First-principles data

## NaCl-type CsF
r2SCAN meta-GGA results
lattice parameter a: 6.014 Å
crystallographic density Dx: 4.639 g/cc
mean nearest-neighbour distance: 3.007 Å
observed: a = 6.008 Å, density = 4.65 g/cm³

## Ru5Ir (No. 187), under uniaxial strain of +2.4% in the [1-100] direction
MACE-MPA-0 (machine-learned potential) results
E_strained − E_unstrained: 13.91 meV per atom
longitudinal stress in uniaxial tension (+) or compression (−): 12.99 GPa